Calculated properties

We ran PET-OMat-S (machine-learned potential) on GeN8Si5 in R-3m (-3% biaxial (0001) strain at constant perpendicular cell length) and found that its energy relative to the unstrained structure is 40.43 meV per atom and its ⟨σ_∥⟩ (tension positive) is -26.80 GPa.